Computed values

Crystal & System & Functional & Remark & ΔE vs. F(ads) [eV] \\
\hline
interstitial F beneath the Al-terminated (110) surface of γ-TiAl & indices of the four-atom cell, the most weakly bound atom of an adsorbed layer of 10.2 F atoms/nm² (7 per cell), with the others left on the surface, most stable site 2.15 to 5 Å deep & RPBE on rescaled rev-vdW-DF2 geometries & the same calculation in rev-vdW-DF2 missed its lab check on pure metals & 2.71 \\
subsurface interstitial F under the Mo(111) surface & the most weakly bound atom of an adsorbed layer of 9.7 F atoms/nm² (5 per cell), with the others left on the surface, most stable site 2.15 to 4.3 Å deep & RPBE on rescaled rev-vdW-DF2 geometries & the same calculation in rev-vdW-DF2 missed its lab check on pure metals; metastable, as a structure with another adatom moved lies lower & 5.03 \\